DFT results

bare Au(111), ordered monolayer of the carboxylic acid C8H8O2 (R-COOH → RCOO* + ½ H2, R = benzyl), 3.43 molecules per nm², 1 per cell / BEEF-vdW on rev-vdW-DF2 geometries (remark: not checked against measurements; without the herringbone reconstruction) / average reaction energy per adsorbate (uncoated surface and gas as reference, negative = favourable) 0.15 eV / WF of the uncoated surface 5.35 eV
bare rutile GeO2(110), ordered monolayer of the phosphonic acid C18H39O3P (R-PO(OH)2 → RPO3H* + H*, R = octadecyl, H* on a surface anion), 2.8 molecules per nm², 1 per cell / BEEF-vdW on rev-vdW-DF2 geometries (remark: not checked against measurements; sensitive to the slab's thickness) / average reaction energy per adsorbate (uncoated surface and gas as reference, negative = favourable) -3.38 eV
bare RuAl(110), ordered monolayer of the alkyne C12H5F17 (R-C≡CH → RCC* + ½ H2, R = 1H,1H,2H,2H-perfluorodecyl), 3.19 molecules per nm², 2 per cell / BEEF-vdW on rev-vdW-DF2 geometries (remark: not checked against measurements; r2SCAN+rVV10's magnetism here may be an artefact) / average reaction energy per adsorbate (uncoated surface and gas as reference, negative = favourable) -2.56 eV / WF of the uncoated surface 4.91 eV
bare MgO(100), ordered monolayer of the amine C12H27N (R-NH2 → RNH2*, R = dodecyl), 3.25 molecules per nm², 2 per cell / optB88-vdW on rev-vdW-DF2 geometries (remark: not checked against measurements) / average reaction energy per adsorbate (uncoated surface and gas as reference, negative = favourable) -2.00 eV
bare wurtzite ZnO(10-10), ordered monolayer of the carboxylic acid C7H6O2 (R-COOH → RCOO* + H*, R = phenyl, H* on a surface anion), 2.98 molecules per nm², 1 per cell / BEEF-vdW on rev-vdW-DF2 geometries (remark: not checked against measurements) / average reaction energy per adsorbate (uncoated surface and gas as reference, negative = favourable) -2.39 eV
bare Ru(0001), ordered monolayer of the phosphonic acid C12H27O3P (R-PO(OH)2 → RPO3H* + ½ H2, R = dodecyl), 3.17 molecules per nm², 1 per cell / optB88-vdW on rev-vdW-DF2 geometries (remark: not checked against measurements) / average reaction energy per adsorbate (uncoated surface and gas as reference, negative = favourable) -3.33 eV
clean copper (100) surface, ordered monolayer of C6H6O (R-OH → RO* + ½ H2, R = phenyl), coverage 5.26 molecules nm⁻², 2 per surface cell / BEEF-vdW on rev-vdW-DF2 geometries (remark: not checked against measurements) / average reaction energy per adsorbate (uncoated surface and gas as reference, negative = favourable) -0.23 eV / WF of the uncoated surface 4.74 eV
bare β-Ga2O3(010), ordered monolayer of the alcohol C10H5F17O (R-OH → RO* + H*, R = 1H,1H,2H,2H-perfluorodecyl, H* on a surface anion), 2.91 molecules per nm², 2 per cell / rev-vdW-DF2 (remark: not checked against measurements; the uncoated surface has a lower, rebuilt form) / average reaction energy per adsorbate (uncoated surface and gas as reference, negative = favourable) -2.66 eV / area-normalized reaction energy with respect to the uncoated substrate and the vapor (negative values favorable) -7.7 eV/nm²
bare CoSi2(111), ending in a Si-Co-Si trilayer, ordered monolayer of the amine C8H19N (R-NH2 → RNH2*, R = octyl), coverage 4.1 molecules nm⁻², 2 per surface cell / rev-vdW-DF2 (remark: not checked against measurements; not every molecule is bonded to the surface) / average reaction energy per adsorbate (uncoated surface and gas as reference, negative = favourable) -1.34 eV / area-normalized reaction energy with respect to the uncoated substrate and the vapor (negative values favorable) -5.5 eV/nm²
Ge(111):H (1 H per topmost Ge), ordered monolayer of the alkyne C10H18 (Ge-H* + R-C≡CH → Ge-CH=CHR*, R = octyl), coverage 3.61 molecules nm⁻², 1 per surface cell / BEEF-vdW on rev-vdW-DF2 geometries (remark: not checked against measurements) / average reaction energy per adsorbate (uncoated surface and gas as reference, negative = favourable) -2.24 eV
bare WC(0001), ending in W, ordered monolayer of the amine C10H6F17N (R-NH2 → RNH2*, R = 1H,1H,2H,2H-perfluorodecyl), 2.28 molecules per nm², 1 per cell / rev-vdW-DF2 (remark: not checked against measurements) / average reaction energy per adsorbate (uncoated surface and gas as reference, negative = favourable) -1.96 eV / area-normalized reaction energy with respect to the uncoated substrate and the vapor (negative values favorable) -4.5 eV/nm² / WF of the uncoated surface 5.10 eV
(001) face of bare monoclinic WO3, ordered monolayer of the thiol C11H25NS (R-SH → RS* + H*, R = 11-aminoundecyl, H* on a surface anion), coverage 3.69 molecules nm⁻², 2 per surface cell / optB88-vdW on rev-vdW-DF2 geometries (remark: not checked against measurements; protons moved, so the layer isn't quite the equation's product) / average reaction energy per adsorbate (uncoated surface and gas as reference, negative = favourable) -2.32 eV
clean TiN(100) surface, ordered monolayer of the phosphonic acid C11H25O4P (R-PO(OH)2 → RPO3H* + ½ H2, R = 11-hydroxyundecyl), coverage 4.48 molecules nm⁻², 2 per surface cell / rev-vdW-DF2 (remark: not checked against measurements) / average reaction energy per adsorbate (uncoated surface and gas as reference, negative = favourable) -4.02 eV / area-normalized reaction energy with respect to the uncoated substrate and the vapor (negative values favorable) -18.0 eV/nm² / WF of the uncoated surface 3.19 eV
hydroxyl-covered m-ZrO2(-111) bearing 4.5 bridging OH/nm², ordered monolayer of the aminosilane C10H17NSi (O-H* + R-SiMe2(NMe2) → O-SiMe2R* + HNMe2, R = phenyl), coverage 2.25 molecules nm⁻², 1 per surface cell / rev-vdW-DF2 (remark: not checked against measurements) / average reaction energy per adsorbate (uncoated surface and gas as reference, negative = favourable) -1.19 eV / area-normalized reaction energy with respect to the uncoated substrate and the vapor (negative values favorable) -2.7 eV/nm²
bare tetragonal SrTiO3(001), TiO2-ended, ordered monolayer of the sulfonic acid C12H26O3S (R-SO3H → RSO3* + H*, R = dodecyl, H* on a surface anion), 4.95 molecules per nm², 3 per cell / optB88-vdW on rev-vdW-DF2 geometries (remark: not checked against measurements) / average reaction energy per adsorbate (uncoated surface and gas as reference, negative = favourable) -3.53 eV
clean aluminum (111) surface, ordered monolayer of the phosphonic acid C8H19O3P (R-PO(OH)2 → RPO3H* + ½ H2, R = octyl), coverage 3.63 molecules nm⁻², 1 per surface cell / optB88-vdW on rev-vdW-DF2 geometries (remark: not checked against measurements; a thicker slab binds a little more weakly) / average reaction energy per adsorbate (uncoated surface and gas as reference, negative = favourable) -3.53 eV